DFT results

low-density amorphous InGaZnO4 (4.75 g/cm³), In atom (bonded to 5 O at 2.07 to 2.25 Å), quenched sample no. 7, free of defects by LAK on r²SCAN geometries (remark: such values missed their lab check, which had only other elements; a learned potential made the glass) => C_Q (e²qQ/h) of ¹¹⁵In -264 MHz
gas-phase reaction MoO2Br2 + Si(NH2)(OSiH3)3 → MoO2(NH2)Br + SiBr(OSiH3)3, second reactant: a molecular model of an amino group on oxide; surface modeled: silicon oxynitride by transition-state theory with Eckart tunneling on PBE0-D3(BJ)//ωB97X-D3(BJ) (remark: not checked against measurements; another of the model's groups binds in the highest saddle, which may lie too low) => log10 k_HPL at 100 °C (k in cm³/molecule/s) -22.3, log10 k_HPL at 200 °C (k in cm³/molecule/s) -21.5, log10 k_HPL at 300 °C (k in cm³/molecule/s) -20.9, log10 k_HPL at 400 °C (k in cm³/molecule/s) -20.5